Calculated properties

Calculations on MoSeS (molybdenum sulfoselenide) (space group Pnma, orthorhombic) with r2SCAN+D4, for its lowest face yield an E_surf of 0.16 J m⁻² and a surface ionization energy of 5.47 eV.
With r2SCAN, for its lowest face, we obtain for Nb4GaC3 (space group P63/mmc) an E_surf of 2.21 J m⁻² and a work function Φ of 3.82 eV.